{"compound": "gas-phase formation of AlH(CH3)(OOH) and CH4 from AlH(CH3)2 and H2O2 by protonolysis", "method": "PW6B95-D3(BJ)//ωB97X-D3(BJ)", "ΔH_rxn at 298 K [kJ mol⁻¹]": -160.1}
{"compound": "acac ligand loss from adsorbed Ir(acac)(CO)2 to give Ir(CO)2* and acac* on Ir(100)", "system": "acac: acetylacetonate", "method": "optB88-vdW//rev-vdW-DF2", "remark": "the same calculation in rev-vdW-DF2 missed its lab check; it probably has a faster way to split; only an estimate, as no saddle converged", "barrier height from the adsorbed reactant to the transition state [eV]": 0.56, "energy of the activated complex relative to the reactant in the gas phase [eV]": -2.81}
{"compound": "amorphous InGaZnO4 with 6.9 OH per nm²", "system": "band of the O-H stretch of weakly hydrogen-bonded OH bonded to Ga and W (one mode per cell) at the reacting site after the step O-H* + WF6 → O-WF5* + HF, 1.2 nm² cell", "method": "r2SCAN+rVV10", "remark": "one small patch, and a learned potential made the glass; the product may have lower forms", "average length of the bonds undergoing the stretching vibration [Å]": 0.971, "axial component of the bond's Cartesian interatomic force constant [eV/Å²]": 45.3, "H···O hydrogen-bond length [Å]": 2.26}
{"compound": "planar-constrained layered hexagonal phase of Al0.67Sc0.33N with 8.33% of the cations replaced by Si and 8.33% of the anions by C", "system": "zero stress, one Al28Sc16Si4C4N44 special quasirandom structure (SQS)", "method": "HSE06 on r2SCAN+rVV10 geometries", "remark": "this method missed its lab check", "calculated E_gap (counting any defect levels) [eV]": 2.28}
{"compound": "InAlP2 in the P-4m2 structure with 6.25% substitution of Al by C (6.8×10²⁰ cm⁻³)", "system": "chemically ordered alloy, neutral supercell dopants, host r2SCAN lattice constants, m site symmetry, SOC neglected", "method": "LAK on r2SCAN geometries", "remark": "not checked against measurements; another form is close in energy, and other methods may prefer it; one dopant per cell can't show mixed charge states", "no. of free carriers per dopant (host conduction or valence band)": 0.00}
{"compound": "amorphous In-Ga oxide (In:Ga = 2:1)", "system": "O atom (neighbours In at 2.05 Å (which has 5 O), In at 2.09 Å (5 O), In at 2.19 Å (6 O); 2.8 Å from the defect) at interstitial H (charge -1; as H on metal; nearest metals Ga at 1.6 Å, In at 2.3 Å, In at 2.9 Å, In at 3.5 Å and In at 3.6 Å)", "method": "r2SCAN", "remark": "such values missed their lab check; a learned potential made the glass; usually not the lowest form at this charge; includes a lasting rearrangement of the glass; the sign means little, as η is near 1", "electric quadrupole coupling constant C_Q of the O-17 nucleus [MHz]": -5.25, "EFG asymmetry parameter η": 0.89}
{"compound": "cobalt atom replacing aluminum at the Σ3 [1-10](112) symmetric tilt grain boundary in IrAl of CsCl type", "system": "areal solute density 1/0.88 nm⁻²", "method": "r2SCAN", "remark": "not checked against measurements", "Δ(2γ_int) per solute atom in the Rice-Wang model, solute at its most stable site on either fracture surface (negative = embrittling) [eV]": 0.51, "ΔW_sep per unit area with the solute on its preferred fracture surface, at the most stable site [J/m^2]": 0.09, "surface binding energy of the solute with respect to a substitutional site in bulk IrAl, most stable site on either fracture surface, negative for binding [eV]": 0.40}
{"compound": "sphalerite-type CdTe", "system": "P_Te-P_Te associate, charge +1, C2v symmetry, local vibrational mode: the 2nd highest of 5, shared by the defect's P and P", "method": "r2SCAN", "harmonic vibrational frequency [cm-1]": 306, "harmonic mode frequency ω (64-site supercell, Brillouin zone sampled at one point) [cm-1]": 307}
{"compound": "aqueous reaction of water with the GeO2 model cluster Ge(OH)3-OGe(OH)3 that breaks the Ge–O bond", "system": "etchant at 1 mol/L, no additional explicit waters, direct adduct-free path", "method": "ωB97M-V/SMD//B3LYP-D4", "remark": "this method missed its lab check; the change with temperature is unreliable", "free energy of activation ΔG_act (80 °C, max. rise from reactants or any prior minimum) [kJ mol⁻¹]": 110.8, "base-10 logarithm of the per-bond Eyring rate (s⁻¹) in neat water at 80 °C": -3.5, "free energy of activation ΔG_act (160 °C, max. rise from reactants or any prior minimum) [kJ mol⁻¹]": 119.9, "base-10 logarithm of the per-bond Eyring rate (s⁻¹) in neat water at 160 °C": -1.5}
{"compound": "amorphous Al2O3 on an amorphous InGaZn4O7 substrate", "system": "O atom (bonded to 3 Al at 1.76 to 1.83 Å; 3.4 Å from the defect's centre; 4.1 Å into the amorphous Al2O3 from the interface) at an O vacancy with 2 N in place of 2 O beside it (charge 0; 0.7 Å into the amorphous Al2O3 from the interface) in a stack", "method": "HSE06 ΔSCF", "remark": "atoms' shifts narrowly missed their lab check; one small model of the interface; includes a wider rearrangement of the stack; atoms move off their sites", "change in the same atom's O 1s binding energy on introducing the defect [eV]": 0.54}
{"compound": "oxidative attack of H2O2 on the Si–Si bond of SiH2(SiH3)–SiH3 (a cluster representing silicon) in water", "system": "microsolvated by 4 additional H2O, c(etchant) = 1 mol/L, oxidation in multiple steps", "method": "ωB97M-V/SMD//B3LYP-D4", "remark": "this method missed its lab check; in ωB97M-V/SMD it lies below a neighboring minimum, so is no barrier from that side", "first transition-state Gibbs energy referenced to infinitely separated reactants (silicon–oxygen bond formation and 2 hydrogen transfers, 25 °C) [kJ mol⁻¹]": 93.6}
{"compound": "non-crystalline In–Ga–Zn oxide with [In]:[Ga]:[Zn] = 2:1:3", "system": "metal with the most spin at an O vacancy holding one H (charge 0; with one electron trapped on metals)", "method": "LAK on r2SCAN geometries", "remark": "not checked against measurements; a learned potential made the glass; the isotropic part lacks core polarization; such forms are almost never the stable ones; most sites may ionize in a larger cell; some sites aren't minima in HSE06; some sites have a separate and much higher structure than the next lower charge's", "isotropic hyperfine coupling constant of ¹¹⁵In, mean over 6 sites where the atom is In [MHz]": 3302, "lowest ¹¹⁵In Fermi contact hyperfine coupling over 6 sites where the metal in question is In [MHz]": 1651, "¹¹⁵In isotropic hyperfine constant A_iso (highest of the 6 sites at which that atom is In) [MHz]": 5365, "variation (1σ) of the isotropic hyperfine coupling constant of the ¹¹⁵In nucleus over 6 sites where that metal is In [MHz]": 1463}
{"compound": "zinc-blende GaP", "space_group": "F-43m", "system": "H_i-N_P associate, charge 0, spin 1/2, about C3v symmetry, nucleus: Ga with 1 H at 2.12 Å and 3 P at 2.33 Å, with the most spin", "method": "PBEsol on HSE06 geometries", "site spin magnetisation (Voronoi-cell integration) [electrons]": 0.269}
{"compound": "a-Si3N4 terminated by F (4.3 nm⁻²) and NH (4.3 nm⁻²)", "system": "intact adsorbed aniline, 0.86 nm⁻² coverage", "method": "r2SCAN on r2SCAN+rVV10 geometries", "remark": "one small patch, and a learned potential made the glass; the surface is metastable, as it has a lower form", "ΔE_vac (adsorbate-covered minus adsorbate-free surface) [eV]": -0.63}
{"compound": "Ru(CH2CHCHCH2)(ads) on O-precovered Ru(10-15) with an O areal density of 8.9 × 10^14 cm⁻²", "system": "A = 1.35 nm²", "method": "rev-vdW-DF2", "remark": "this method missed its lab check on clean surfaces; the layer rearranges into a higher form than its reference, and a lower one may exist; the search may have missed a lower arrangement of the layer; it binds differently on the clean surface", "adsorption energy difference from the bare surface (positive if weaker) [eV]": 1.40}
{"compound": "antipolar o-HfO2 (210) film (Pbca, freestanding, 3 cation layers thick)", "system": "indices in the a, b, c = 10.0, 5.2, 5.0 Å setting, adsorbate-free", "method": "r2SCAN+rVV10", "remark": "not checked against measurements; it may have no barrier to the lower form; only metastable; the k-mesh can miss a band edge", "bulk-referenced EA on the higher-vacuum-level side of the slab [eV]": 1.46}